Simulation summary

- trigonal BaCu2GeS4 (P3121, no. 152): r2SCAN's bands fitted to HSE06's (with spin-orbit coupling) band gap of the bands used, in HSE06 with spin-orbit coupling 2.46 eV
- monoclinic O4VW (C2/m, no. 12): r2SCAN+U free path beyond which half of the heat is carried at 300 K by the Boltzmann equation in r2SCAN+U 40.8 nm, share of the heat-carrying phonons' scattering that is by four-phonon collisions at 300 K by the Boltzmann equation in r2SCAN+U 11.7 %